| Compound | Symmetry | Theory | Mean distance from Cs to its 5 nearest neighbours [Å] |
|---|---|---|---|
| CsRb$_3$Br$_4$F$_4$ | Amm2 | HSE06 | 2.965 |